Computed values

* anatase titanium dioxide, Cr on the Ti site, charge +1, spin 1/2, about Cs symmetry, nucleus: Ti with 6 O at 1.87 to 2.02 Å, 3.0 Å from the atom with the most spin, mean of 2 alike: hybrid DFT (HSE06) (remark: not checked against measurements) quadrupole coupling eQVzz/h of ⁴⁷Ti 10.9 MHz, field-gradient asymmetry η 0.23
* the reaction CH3CCH3* → CH3CCH2* + H* on Ni/Si-terminated NiSi(010) (axes b < a < c): harmonic transition-state theory on rev-vdW-DF2 (remark: this method missed its lab check on barriers; the barrier may be too low, as DFT didn't follow the whole path) log10 of the forward rate constant in s⁻¹ (200 °C) 4.2, log10 of the forward rate constant in s⁻¹ (300 °C) 5.7, log10 of the forward rate constant in s⁻¹ (400 °C) 6.7, log10 of the backward rate constant in s⁻¹ (300 °C, per site at unit coverages) 5.5
* reaction Rh(CH2CHCHCH2)(Cp)* → Rh(cyclo[CCHCHCHCH])(CH2CHCHCH2)* + H* on Rh(211) precovered with 7.9 NH per nm², 1.78 nm² cell: rev-vdW-DF2 (remark: this method missed its lab check on clean surfaces' barriers; it binds differently on the clean surface) energy of the transition state less that on the clean surface, both relative to the gas 3.14 eV
* bare Pt(111), ordered monolayer of the phosphonic acid C7H9O3P (R-PO(OH)2 → RPO3H* + ½ H2, R = benzyl), 3.75 molecules per nm², 1 per cell: rev-vdW-DF2 (remark: this kind of calculation missed its lab check; such tilts were far too large; includes a rearrangement of the surface) tilt of the tails from the surface normal 64 degrees
* dissociation step Si2H6(ad) → 2 SiH3(ad) on Ru(0001) initially covered with 1.9 × 10¹⁴ acac per cm², 1.59 nm² cell, acac: acetylacetonate: harmonic transition-state theory on RPBE//rev-vdW-DF2 (remark: the barrier may be too high, as the path starts above the reactants' lowest state; an earlier saddle may be higher) log10 of the reaction probability per collision from the gas (300 °C, if the layer doesn't block it) 0.0
* reaction of RuOF3I with HI to form RuOF2I2 and HF in the gas phase: transition-state theory with Eckart tunneling on ωB97M-V//ωB97X-D3(BJ) (remark: this method missed its lab check on rates) log10 of the rate constant in cm³ molecule⁻¹ s⁻¹ (100 °C, high-pressure limit) -19.9, log10 of the rate constant in cm³ molecule⁻¹ s⁻¹ (200 °C, high-pressure limit) -18.7, log10 of the rate constant in cm³ molecule⁻¹ s⁻¹ (300 °C, high-pressure limit) -17.8, log10 of the rate constant in cm³ molecule⁻¹ s⁻¹ (400 °C, high-pressure limit) -17.1
* clean β-Ga2O3 (010) surface, ordered monolayer of the sulfonic acid C18H38O3S (R-SO3H → RSO3* + H*, R = octadecyl, H* on a surface anion), 1.46 molecules per nm², 1 per cell: rev-vdW-DF2 (remark: this kind of calculation missed its lab check; such tilts were far too large) tilt of the tails from the surface normal 75 degrees
* orthorhombic antipolar HfO2 (space group No. 61, Pbca) containing yttrium on 6.25% and tungsten on 3.12% of its cation sites, stress-free, one quasi-random Hf29Y2WO64 cell: r²SCAN+rVV10 volume per cation site 33.13 Å³
* Pca21 Al:ZrO2 (12.5% Al on the cation sublattice, 3.12% compensating V_O on the O sublattice, dopants filling adjacent (001) cation planes in sequence), stress-free, Zr28Al4O62 cell, single domain, axis 1 the long one and 3 along the polarization as counted from fluorite: r²SCAN+rVV10 (remark: the polar phase is strongly distorted) clamped-ion piezoelectric constant e33 0.50 C/m², internal-strain part of the piezoelectric constant e33 -1.58 C/m², clamped-ion elastic constant C33 432 GPa
* beta-Si3N4 [P63/m], B on Si's site next to Mg on Si's site, charge 0, spin 1/2, about C1 symmetry, nucleus: Si with 4 N at 1.70 to 1.85 Å, 1.85 Å from the atom with the most spin: hybrid DFT (HSE06) (remark: the isotropic part lacks core polarization) principal ²⁹Si hyperfine value (smallest in size) 21.4 MHz, principal ²⁹Si hyperfine value (middle in size) 22.6 MHz, principal ²⁹Si hyperfine value (largest in size) 24.1 MHz
* a-Ta2O5 functionalized with OH at 4.7 groups/nm², Ta atom (in Cl3Ta; bonded to 3 Cl, and to 3 O of the surface) of the adsorbed product of the step O-H* + O-TaCl4* → (O)2TaCl3* + HCl (earlier: TaCl5 binds at O-H and loses Cl as HCl), coverage 0.79 per nm²: r²SCAN ΔSCF on r²SCAN+rVV10 geometries (remark: its lab check passed, but had no case like this; one small patch, and a learned potential made the glass; the surface is metastable, as it has a lower form; the product may have lower forms; less sure for a transition metal in a compound) core-level Ta 4f7/2 binding-energy shift (relative to the substrate's own line) -0.43 eV, initial-state part of the Ta 4f7/2 shift (relative to the substrate's own line) -0.44 eV, final-state (screening) part of the Ta 4f7/2 shift (relative to the substrate's own line) 0.01 eV
* adsorbate-free W(110), band of the symmetric C-H stretch of CH2 bonded to C and S (one mode per cell) at the reacting site after the step EtSH → SEt* + H* (EtSH dissociates at a bond to H), 1.1 nm² cell: DFT-PBEsol (remark: the product may have lower forms) mean length of the stretching bonds 1.103 Å
* the aqueous cleavage of the Si-O bond of Si(OSiH3)(OH)2-OSiH3 (a cluster model of SiO2) by OH⁻, 6 further explicit waters, etchant at 1 mol/L, associative path: LC-ωPBE-D3(BJ)/SMD//B3LYP-D4 (remark: this method missed its lab check) Gibbs energy of the reactant complex relative to the separated reactants (25 °C) -21.7 kJ/mol, Gibbs energy of the first transition state relative to the separated reactants (Si-O forms and H transfer, 25 °C) 46.7 kJ/mol, Gibbs energy of the intermediate relative to the separated reactants (adduct, 25 °C) 2.9 kJ/mol, Gibbs energy of the second transition state relative to the separated reactants (Si-O breaks, 25 °C) 33.6 kJ/mol, Gibbs energy of the product complex relative to the separated reactants (25 °C) -14.0 kJ/mol
* wurtzite gallium nitride [P63mc, #186], Zn-B pair (Zn_Ga–B_Ga), in its lowest form at each charge: hybrid DFT (HSE06) (remark: not checked against measurements) transition level above valence band (0/-1) 0.59 eV, pressure coefficient of the transition level's height above the valence band (0/-1) -42 meV/GPa, pressure coefficient of the transition level's depth below the conduction band (0/-1) 80 meV/GPa
* single adatom of Sn on a one-layer-thick WS2 sheet: HSE06+D3(BJ)//r²SCAN+rVV10 (remark: the same calculation in r2SCAN+rVV10 missed its lab check on metal adatoms) adsorption energy from the free atom (negative if bound) -1.204 eV
* aqueous HO2⁻ oxidizing the Si-Si bond of the SiGe model cluster Si(OH)3-Si(GeH3)3, 3 further explicit waters, etchant at 1 mol/L, multistep oxidation: ωB97M-V/SMD//B3LYP-D4 (remark: this method missed its lab check) Gibbs energy of the reactant complex relative to the separated reactants (25 °C) -18.2 kJ/mol, Gibbs energy of the first transition state relative to the separated reactants (Si-O forms, 25 °C) 19.5 kJ/mol, Gibbs energy of the intermediate relative to the separated reactants (adduct, 25 °C) -3.8 kJ/mol, Gibbs energy of the second transition state relative to the separated reactants (Si-O forms, Si-Si breaks, O-O breaks and 2 H transfers, 25 °C) 23.6 kJ/mol, Gibbs energy of the product complex relative to the separated reactants (25 °C) -526.3 kJ/mol
* periclase (magnesium oxide), Ga-B pair (Ga_Mg–B_Mg), charge +2, Cs symmetry, local vibrational mode: the 4th highest of 4: DFT (r2SCAN) (remark: its lab check passed, but had no case like this) harmonic wavenumber 757 cm-1, harmonic wavenumber (¹⁰B in place of ¹¹B at the defect's B) 778 cm-1
* the gas-phase protolysis Ti(CH3)Cl3 + CH3OH → Ti(CH3O)Cl3 + CH4: transition-state theory with Eckart tunneling on ωB97M-V//ωB97X-D3(BJ) (remark: this method missed its lab check on rates) log10 of the reaction probability per collision (100 °C, high-pressure limit) -10.8, log10 of the reaction probability per collision (200 °C, high-pressure limit) -9.8, log10 of the reaction probability per collision (300 °C, high-pressure limit) -9.0, log10 of the reaction probability per collision (400 °C, high-pressure limit) -8.5
* trimolybdenum silicide (Mo3Si) [Pm-3n, #223], Mn diffusing by the vacancy mechanism, on Mo's site, paired with a vacancy of Mo: optB86b-vdW on r²SCAN geometries (remark: the same calculation in r2SCAN missed its lab check; an upper bound) activation energy of diffusion at a fixed vacancy concentration 2.20 eV
* gas-phase protolysis Cu(iPr-amd) + H2O2 → Cu(OOH) + HiPr-amd, HiPr-amd: N,N'-diisopropylacetamidine, iPr-amd: N,N'-diisopropylacetamidinate: ωB97X-D3(BJ) reaction entropy at 298 K and 1 bar 28.0 J/(mol K), zero-point contribution to the reaction enthalpy 2.9 kJ/mol
* SiO2(101) (α-cristobalite) with a surface hydroxyl density of 4.9 nm⁻² in the form of single silanols, etch step (*O)3Si(OH) + HF(g) + H2O(g) → (*O)3SiF + H2O(g) + H2O(g) (HF replacing OH, with H2O as the proton's relay), 1.63 nm² cell: ωB97M-V//r²SCAN+rVV10 with a CCSD(T) cluster correction (remark: r2SCAN+rVV10 missed its lab check on barriers; a lower path may exist) activation barrier (from the adsorbed state) 1.08 eV, transition-state energy (relative to the separated reactants) -0.12 eV, reverse barrier (from the adsorbed products) 1.26 eV, overall barrier (largest rise from any state to a later one, desorption included) 1.15 eV
* ZnF2 (110) surface, reaction Zn* + 2 F* + 2 Hdmae(g) → Zn vacancy + Zn(dmae)2(g) + 2 HF(g) (dmae = 2-dimethylaminoethoxide) at a top Zn atom (originally bonded to 5 F), 1.65 nm² cell: rev-vdW-DF2//r²SCAN+rVV10 (remark: r2SCAN+rVV10 missed its lab check on which materials etch) overall reaction energy per atom removed 2.84 eV
* amorphous indium-gallium oxide (2:1 In:Ga), O atom (of a hydroxyl; neighbours Ga at 1.93 Å (which has 6 O), In at 2.08 Å (5 O); H at 1.011 Å; 1.01 Å from the defect) at an O vacancy holding two H (charge +2; as one H on metal and a hydroxyl; the missing O was bonded to 2 In and 2 Ga; nearest metals Ga at 1.8 Å, Ga at 1.9 Å, In at 2.7 Å, In at 3.2 Å and Ga at 3.5 Å): LAK ΔSCF on r²SCAN geometries (remark: a learned potential made the glass; includes a lasting rearrangement of the glass; without the cell's charged background, about 0.2 eV higher per unit of positive charge) core-level O 1s binding-energy shift (relative to its element's mean in the defect-free film) 1.42 eV
* zinc-blende silicon carbide, Be on the Si site, 3C polytype, charge -1, spin 1/2, about C3v symmetry, nucleus: Si with 4 C at 1.86 to 1.90 Å, 4.87 Å from the atom with the most spin, mean of 3 alike: r²SCAN on HSE06 geometries net spin on the atom (in its Voronoi cell) 0.008 electrons